Formula	Symmetry	System	Functional	Computed band gap [eV]
Cu4Ca3Si2(010) surface	C2/m	film thickness 8.0 Å	optB86b-vdW	0.00